[B2GP-PLYP-D3(BJ)//ωB97X-D3(BJ)] gas-phase dissociation B(NMe2) → B + NMe2 (remark: not checked against measurements): BDE(0 K) = 5.14 eV
[r²SCAN-D4//ωB97X-D3(BJ)] gas-phase dissociation GaH2(NHtBu) → GaH(NHtBu) + H (remark: not checked against measurements): BDE(0 K) = 3.34 eV
[B2GP-PLYP-D3(BJ)//ωB97X-D3(BJ)] gas-phase dissociation Ru(CO)4(CNMe) → Ru(CO)4 + CNMe, CNMe: methyl isocyanide (remark: not checked against measurements): BDE(0 K) = 1.76 eV
[ωB97M-V//ωB97X-D3(BJ)] the gas-phase dissociation SiF(NH2) → Si(NH2) + F (remark: not checked against measurements): BDE(0 K) = 6.39 eV
[ωB97M-V//ωB97X-D3(BJ)] the gas-phase dissociation MoCl4(OiPr) → MoCl3(OiPr) + Cl (remark: not checked against measurements): BDE(0 K) = 2.29 eV
[PBE0-D3(BJ)//ωB97X-D3(BJ)] F atom loss from gaseous SbF₅ to form SbF₄ (remark: not checked against measurements): BDE(0 K) = 4.00 eV
[B2GP-PLYP-D3(BJ)//ωB97X-D3(BJ)] O atom loss from gaseous In(O)H to form InH (remark: not checked against measurements): BDE(0 K) = 3.43 eV
[ωB97M-V//ωB97X-D3(BJ)] S atom loss from gaseous PbS₂ to form PbS (remark: not checked against measurements): BDE(0 K) = 1.81 eV
[ωB97M-V//ωB97X-D3(BJ)] the gas-phase dissociation ScCl3(OMe2) → ScCl3 + Me2O (remark: not checked against measurements): BDE(0 K) = 1.50 eV
[B2GP-PLYP-D3(BJ)//ωB97X-D3(BJ)] gas-phase dissociation SiMe2(NHSiMe3) → SiMe(NHSiMe3) + CH3 (remark: not checked against measurements): BDE(0 K) = 2.13 eV
[r²SCAN-D4//ωB97X-D3(BJ)] gas-phase dissociation TiCp(NH2)3 → TiCp(NH2)2 + NH2 (remark: not checked against measurements): BDE(0 K) = 3.24 eV
[ωB97M-V//ωB97X-D3(BJ)] gas-phase dissociation ZnMe(iBu) → Zn(iBu) + CH3 (remark: not checked against measurements): BDE(0 K) = 3.13 eV
[PBE0-D3(BJ)//ωB97X-D3(BJ)] gas-phase dissociation GaMe3(PMe3) → GaMe3 + PMe3 (remark: not checked against measurements): BDE(0 K) = 0.83 eV
[r²SCAN-D4//ωB97X-D3(BJ)] unimolecular gas-phase decomposition of Co(C₂H₄)₂ to Co(C₂H₄) + C₂H₄ (remark: not checked against measurements; a ground state's spin is unsure): BDE(0 K) = 2.08 eV
[B2GP-PLYP-D3(BJ)//ωB97X-D3(BJ)] gas-phase dissociation pyrazole → C3H3N2 (SMILES C1=C[N]N=C1) + H (remark: not checked against measurements): BDE(0 K) = 4.66 eV
[r²SCAN-D4//ωB97X-D3(BJ)] gas-phase dissociation tBuCl → CH3CCl(CH2)CH3 + H, parent molecule: tert-butyl chloride (remark: not checked against measurements): BDE(0 K) = 4.06 eV
[B2GP-PLYP-D3(BJ)//ωB97X-D3(BJ)] gas-phase dissociation MoCl2(OMe) → MoCl2 + OCH3 (remark: not checked against measurements): BDE(0 K) = 3.97 eV
[ωB97M-V//ωB97X-D3(BJ)] F atom loss from gaseous C₂F₃Br to form CFBrCF, parent molecule: bromotrifluoroethylene (remark: not checked against measurements): BDE(0 K) = 5.47 eV
[CCSD(T)//ωB97X-D3(BJ)] unimolecular gas-phase decomposition of Ni(CO)₂(PH₃) to Ni(CO)(PH₃) + CO (remark: not checked against measurements; some of this molecule's thresholds have a large triples correction): BDE(0 K) = 1.51 eV
[ωB97M-V//ωB97X-D3(BJ)] gas-phase dissociation Hf(SiMe3)(OMe)3 → Hf(SiMe3)(OMe)2 + OCH3 (remark: not checked against measurements): BDE(0 K) = 5.47 eV
[PBE0-D3(BJ)//ωB97X-D3(BJ)] F atom loss from gaseous NiF₃ to form NiF₂ (remark: not checked against measurements): BDE(0 K) = 1.94 eV
[r²SCAN-D4//ωB97X-D3(BJ)] unimolecular gas-phase decomposition of ZrCl(NH₂) to ZrCl + NH₂ (remark: not checked against measurements; a ground state's spin is unsure): BDE(0 K) = 4.27 eV
[PBE0-D3(BJ)//ωB97X-D3(BJ)] gas-phase dissociation ZrF2(NMe2)2 → ZrF2(NMe2) + NMe2 (remark: not checked against measurements): BDE(0 K) = 3.62 eV
[ωB97M-V//ωB97X-D3(BJ)] gas-phase dissociation AuMe(PH3) → Au(PH3) + CH3 (remark: not checked against measurements): BDE(0 K) = 3.23 eV